Within r2SCAN, Li6Ac2AsP3 (Cm, monoclinic) is found to have a hole effective mass (harmonic mean over directions) of 0.421 mₑ, an arithmetic mean of the Voigt and Reuss shear moduli of 41.45 GPa, a modulus of elasticity (Hill average) of 99.12 GPa, a Li3AcP2–Li3AcAs2 mixing energy (P-3m1 endmembers as reference) of 1.969 meV atom⁻¹, an isotropic Poisson ratio (VRH) of 0.196 and a polycrystalline longitudinal sound velocity of 4.818 km/s. BaSrNiMoO6 (F-43m, cubic) was studied in r2SCAN+rVV10, where its net spin moment equals 0.2 μB per atom. A neutral Zn-on-Y antisite (site 3 of 3) in Y5IrZn4 (P4/mmm, tetragonal) (cell size N_atoms = 40) was studied in r2SCAN, where its DOS near EF (about ±0.4 eV) equals 0.662 states/eV per atom. Within HLE16, neutral interstitial F in RuGaF6 (R-3, rhombohedral) (cell size N_atoms = 32) is found to have a total spin magnetic moment of the cell of 5 μB and a maximum spin magnetic moment on a single atom of 1.533 μB.